{"compound": "TaCoSi", "space_group": "No. 216", "method": "DFT-r2SCAN", "volume [Å³/atom]": 14.6}
{"compound": "AgAlS2", "space_group": "No. 38", "method": "DFT-r2SCAN", "median energy of the optical transitions [eV]": 6.229}
{"compound": "Cd6S5Se", "space_group": "No. 160", "system": "at 0.5 GPa", "method": "Stillinger-Weber (force field)", "volume [Å³/atom]": 25.1}
{"compound": "HfPt2S6", "space_group": "No. 12", "method": "B3PW91", "calculated band gap [eV]": 2.11}
{"compound": "Ti4MoN5", "space_group": "No. 139", "method": "DFT-PBEsol", "density of states within about 0.2 eV of the Fermi level [states/eV per atom]": 0.432}
{"compound": "BaHgPb", "space_group": "P63/mmc", "method": "SevenNet-0 (machine-learned potential)", "bulk modulus [GPa]": 26}
{"compound": "alpha-cristobalite SiO2", "space_group": "P41212", "method": "DFT-HSE06", "calculated band gap [eV]": 7.42, "experimental value": "SiO2 (amorphous): band gap 8.8 eV (photoconductivity threshold taken as the gap)"}
{"compound": "ScHfSn", "space_group": "No. 129", "method": "PET-MAD-S 1.6 (machine-learned potential)", "formation energy [eV/atom]": -0.55}
{"compound": "Ti3Co2NiSi3", "space_group": "Cm", "system": "+1.5% biaxial strain in the (001) plane", "method": "DFT-r2SCAN", "volume [Å³/atom]": 14.5}
{"compound": "KTlCdSiS4", "space_group": "No. 23", "method": "TASK", "hole mass (harmonic mean over directions) [m_e]": 1.614}
{"compound": "C13H10N4S5", "space_group": "No. 5", "system": "at 1 GPa", "method": "r²SCAN+D3(BJ)", "volume [Å³/atom]": 11.4}
{"compound": "Mg3Y4Co2", "space_group": "No. 10", "system": "uniaxial strain ε = +0.75% along [100]", "method": "DFT-r2SCAN", "volume [Å³/atom]": 24.0}
{"compound": "BaSrAg2BiSb", "space_group": "Imm2", "method": "DFT-PBEsol", "formation energy [eV/atom]": -0.70}
{"compound": "BeCdSnGeP4", "space_group": "I-4", "method": "DFT-PBEsol", "hole mass (harmonic mean over directions) [m_e]": 0.193}
{"compound": "MgTiZnGa", "space_group": "Pmmm", "method": "vdW-DF-C09", "density of states within about 0.2 eV of the Fermi level [states/eV per atom]": 0.448, "mean Fermi velocity [10⁵ m/s]": 4.375, "shear modulus (Hill average) [GPa]": 64.57, "Young's modulus (Hill average) [GPa]": 157.9, "Poisson's ratio (Hill average)": 0.223, "longitudinal speed of sound in a polycrystal [km/s]": 5.770}
{"compound": "K2TiBr4I2", "space_group": "No. 12", "method": "DFT-HSE06", "calculated band gap [eV]": 2.44}